We ran DFT-r2SCAN on Pt substituting for Ge at the 30° Shockley partial in Ge (germanium) (space group No. 227) (Burgers vector 1/6⟨112⟩, line along ⟨110⟩, glide plane (111), core structure: glide set, with its core atoms paired along the line, one defect per 16.1 Å of line) and found that its distance from Pt to its nearest atom (in the bulk, charge 0) is 2.40 Å, its Löwdin charge of Pt (in the bulk, charge 0) is 0.40 e and its relaxation volume (in the bulk, charge 0) is -1.4 Å³.